First-principles data

Crystal  Symmetry  Case  Method  Remark  Result
Ca<sub>2</sub>MnAlO<sub>5</sub>  Cm  -  vdW-DF-cx  -  average DOS within approximately ±0.4 eV of the Fermi level 0.087 states/eV per atom; spin polarization near the Fermi level 81.61 %; maximum site-projected spin moment 3.491 Bohr magnetons
TiTa5C3  R3  neutral Ti vacancy, 36-atom cell, from the pure elements  r²SCAN  -  E<sub>form</sub> 5.66 eV
In<sub>5</sub>AlAsP<sub>5</sub>  R3  -  PET-OMAD-S (machine-learned potential)  -  Voigt–Reuss–Hill shear modulus 30.02 GPa; VRH Young's modulus 78.05 GPa; C<sub>11</sub> 107.0 GPa; C<sub>12</sub> 48.71 GPa; C<sub>13</sub> 37.58 GPa; C<sub>33</sub> 124.3 GPa
Zr<sub>4</sub>IrGa(1 0 0)  I422  13.2 Å thick  HSE06  -  vacuum work function 3.28 eV
NaMoF<sub>6</sub>(0 0 1)  Fm-3m  12.6 Å thick  PBEsol  -  average DOS within approximately ±0.2 eV of the Fermi level 0.921 states/eV per atom; spin polarization near the Fermi level 99.94 %; maximum site-projected spin moment 0.648 Bohr magnetons
FrRb<sub>2</sub>Br<sub>3</sub>  P-3m1  neutral Br vacancy (next to 3 Fr and 3 Rb), simulation box of 24 atoms  HSE06  -  computed max. energy gap near E<sub>F</sub> 4.174 eV; computed energy separation between the highest filled and lowest empty states 0.184 eV; cell spin magnetic moment 1 Bohr magnetons; maximum site-projected spin moment 0.029 Bohr magnetons
Z phase (NbCrN)  -  -  vdW-DF-cx  doubtful: it includes the strain energy of another functional's geometry  heat of formation -1.05 eV per atom
W3Se2Te4  P3m1  As substituting for Se (site 2 of 2), 1 in 8  HSE06  doubtful: it includes the strain energy of another functional's geometry  substitution energy 1.41 eV